Computed values

| Formula | Symmetry | Case | Method | Remark | Result |
|---|---|---|---|---|---|
| Si | Fd-3m | Ir on Si's site at the 30° Shockley partial, Burgers vector 1/6⟨112⟩, line along ⟨110⟩, glide plane (111), core structure: glide set, with its core atoms paired along the line, one defect per 15.4 Å of line | DFT (r2SCAN) | - | distance from Ir to its nearest atom (in the bulk, charge +1) 2.32 Å; Löwdin charge of Ir (in the bulk, charge +1) 0.17 e |
| interstitial O near the interface of amorphous ZrO2 on amorphous SiO2 | - | 0.8 Å into the amorphous ZrO2 from interface 1, bonded to 2 O at charge +2, bonded to 3 Zr at charge -2 | HISS | one site in one model; a metastable level in HSE06; the defect moves or rebonds away from this site; its depth differs with its charge; the same calculation in HSE06 missed its lab check | transition level above valence band of amorphous ZrO2 (+1/0) 1.58 eV |
| amorphous In-Ga-Zn-O (In:Ga:Zn = 3:2:1) | - | O atom (bonded to 2 In and 1 Ga; 2.59 Å from the defect) at interstitial H (charge -1; as H on metal; nearest metals In at 1.8 Å, In at 2.2 Å, Ga at 3.0 Å, Zn at 3.6 Å and In at 3.7 Å) | DFT (r2SCAN) | not checked against measurements; a learned potential made the glass; usually not the lowest form at this charge; includes a lasting rearrangement of the glass; without the cell's charged background, about 0.2 eV higher per unit of positive charge; with the core hole its sign may differ | initial-state O 1s binding-energy shift (relative to its element's mean in the defect-free film) 0.06 eV; initial-state O 1s binding-energy shift (relative to the same atom without the defect) 0.02 eV |
| α-quartz germania | - | Y_Ge defect, charge +2, spin 3/2, about C1 symmetry, nucleus: Y with 7 O at 1.98 to 2.81 Å, part of the defect, 3.3 Å from the atom with the most spin | hybrid DFT (HSE06) | a lower, rearranged state exists; a state with opposed spins is lower; the ground state is unsure; the isotropic part lacks core polarization | principal ⁸⁹Y hyperfine value (smallest in size) 3.32 MHz; principal ⁸⁹Y hyperfine value (middle in size) 3.83 MHz; principal ⁸⁹Y hyperfine value (largest in size) 4.06 MHz |
| short-circuited Ir(111)/Hf0.5Zr0.5O2(111)/Ir(111) capacitor with the film in the ferroelectric Pca2_1 phase | - | 6 cation planes thick, ordered alloy, fcc Ir strained to fit the film, abrupt single-domain model, polarization counted from cubic fluorite, polarized from bottom to top, with one O vacancy just above cation plane 1 from the bottom (by its place in the cubic fluorite), on a site that is fourfold in the bulk, one per 45 Å², neutral cell | LDA on r2SCAN+rVV10 geometries | not checked against measurements; includes a local reversal of the film's polarization | vacancy formation energy (relative to O2 at 0 K, uncorrected) 4.07 eV |
| wurtzite zinc(II) oxide | - | V_Zn–S_O complex, ground-state configuration in each charge state | hybrid DFT (HSE06) | not checked against measurements | transition level above the valence band top at a hydrostatic volume change of -1.5% (0/-2) 1.728 eV; transition level above the valence band top at a hydrostatic volume change of +1.5% (0/-2) 1.689 eV; transition level above the valence band top at -2% biaxial strain in the (001) plane (0/-2) 1.701 eV; transition level above the valence band top at +2% biaxial strain in the (001) plane (0/-2) 1.716 eV; transition level above the valence band top at -1% strain under uniaxial stress along [100] in the most favourable orientation (0/-2) 1.692 eV; transition level above the valence band top at +1% strain under uniaxial stress along [100] in the most favourable orientation (0/-2) 1.699 eV |
| reaction Sc(Me-amd)Cp2* + H* → ScCp2* + HMe-amd* on Al/Sc-terminated Al3Sc(111) precovered with 6.9 H per nm² | - | 2.03 nm² cell, HMe-amd: N,N'-dimethylacetamidine, Me-amd: N,N'-dimethylacetamidinate | RPBE//rev-vdW-DF2 | the layer rearranges into a higher form than its reference, and a lower one may exist; the search may have missed a lower arrangement of the layer; only an estimate, as no saddle converged | activation barrier from the separately adsorbed reactants 2.43 eV |
| 4H-SiC | P63mc | Si on C's site next to interstitial F, on the hexagonal site of C, net spin 1 μB at charge 0 and 0 μB at charge -1 | hybrid DFT (HSE06) | one charge is never the lowest (negative U); such values missed their lab check | relaxation energy (charge 0, from the geometry of charge -1) 0.56 eV; Huang Rhys factor (charge 0, from the geometry of charge -1) 11; effective phonon energy (charge 0, along the 0/-1 configuration coordinate) 45 meV; relaxation energy (charge -1, from the geometry of charge 0) 0.70 eV; Huang Rhys factor (charge -1, from the geometry of charge 0) 13; effective phonon energy (charge -1, along the 0/-1 configuration coordinate) 52 meV |
| transition state for gas-phase ligand exchange between Al(CH3)2Cl and SiF4 to give Al(CH3)ClF and SiF3CH3 | - | reaction path with 2S+1 = 1 | ωB97X-D3(BJ) | - | Al-C distance (breaking bond) 2.02 Å; Al-C Mayer bond order (breaking bond) 0.74; Si-F distance (breaking bond) 1.70 Å; Si-F Mayer bond order (breaking bond) 0.76; Al-F distance (forming bond) 1.88 Å; Al-F Mayer bond order (forming bond) 0.47 |
| β-gallium(III) oxide | - | Sn_Ga–Fe_Ga complex, charge +1, spin 5/2, on the Ga site with 6 O at a mean 2.00 Å and the Ga site with 6 O at a mean 2.00 Å, about C1 symmetry, nucleus: O with 2 Ga at 1.84 to 1.94 Å and 1 Fe at 1.96 Å, 1.96 Å from the atom with the most spin | r2SCAN on HSE06 geometries | in a test radical the isotropic part was over 25% off the all-electron value | isotropic ¹⁷O hyperfine coupling a -15.4 MHz; axial ¹⁷O hyperfine coupling b (A∥ = a + 2b) -2.52 MHz |
| cubic Y2O3 | Ia-3 | Cu on Y's site, charge +2, spin 1, on the Y site with 6 O at a mean 2.28 Å, about C1 symmetry, nucleus: Y with 6 O at 2.18 to 2.36 Å, 2.27 Å from the atom with the most spin | PBEsol on HSE06 geometries | hardly checked against measurements for such a metal; a lower, rearranged state exists; the isotropic part lacks core polarization | isotropic ⁸⁹Y hyperfine coupling a 5.03 MHz; axial ⁸⁹Y hyperfine coupling b (A∥ = a + 2b) -1.04 MHz |
| near-interface oxygen vacancy in the Al2O3/As-terminated In0.5Ga0.5As(001) stack | - | 3.6 Å into the amorphous Al2O3 from interface 2, the lower As-terminated (001) face of In0.5Ga0.5As against Al2O3, at a site bonded to 3 Al | HISS | one site in one model; one charge is only metastable; the glass itself may hold the carrier; includes a wider rearrangement of the stack; not converged with the cell's size; a lower structure may be missing; the same calculation in HSE06 missed its lab check | transition level above valence band of In0.5Ga0.5As (+2/0) 1.15 eV |